Simulation summary

* α-cristobalite SiO2(101) slab bearing 4.9 single silanols (≡Si-OH) per square nanometer of surface, band of the Si-O stretch of OH bonded to Si (mixed with the bend of OH bonded to Si; motion of the slab's own bonds; the lower in wavenumber of 2 such; 2 modes per cell) at the reacting site before the step O-H* + Ir(MeCp)(chd) → O-Ir(chd)* + MeCpH (chd = 1,3-cyclohexadiene), 1.6 nm² supercell: r2SCAN+rVV10 (remark: such values missed their lab check in r2SCAN+rVV10) intensity-weighted ⟨ν̃_harm⟩ 905 cm⁻¹